Simulation summary

Compound & Case & Functional & Remark & Net s spin on the atom (in its PAW sphere) [electrons] & Net p spin on the atom (in its PAW sphere) [electrons] & Net d spin on the atom (in its PAW sphere) [electrons] \\
\hline
a-InGaZnO$_4$ cooled at a rate of 270 × 10¹² K/s & Zn atom (neighbours O at 1.95, 1.97 and 1.98 Å; nearest metal Zn at 2.69 Å; 1.92 Å from the defect) at an O vacancy (charge +1; the missing O was bonded to 2 In and 2 Zn; nearest metals Zn at 1.9 Å, In at 2.2 Å, In at 2.3 Å, Zn at 2.5 Å and Zn at 3.2 Å) & HSE06 on r2SCAN geometries & a learned potential made the glass; this form is never the stable one in HSE06 & 0.032 & 0.032 & 0.005 \\